Calculated properties

| compound | case | method | interatomic distance d_Be–O from the defect Be, averaged over 2 adjacent O atoms [Å] | O-O bond distance at the defect site [Å] |
|---|---|---|---|---|
| monoclinic Ga₂O₃ | substitutional Ca impurity at the Ga site neighboring a substitutional Be impurity at the Ga site (Ca_Ga–Be_Ga), q = 0, at one 6-coordinate Ga site and one 4-coordinate Ga site, point group C1 | RPBE at r²SCAN's lattice | 1.569 | 1.521 |